Computed values

SrAg3Ga2 (space group P6/mmm) by PET-OMAD-S (machine-learned potential) → ΔEf -0.27 eV per atom
ordered Zn0.75Cd0.25O (space group Pm-3m) by r²SCAN → ΔEf -1.36 eV per atom
TiWB2 (space group Amm2) by GGA-PBEsol → ΔEf -0.85 eV per atom
ordered HgS0.25Se0.75 (space group P-4m2) by LDA (remark: doubtful: it includes the strain energy of another functional's geometry) → ΔEf -0.20 eV per atom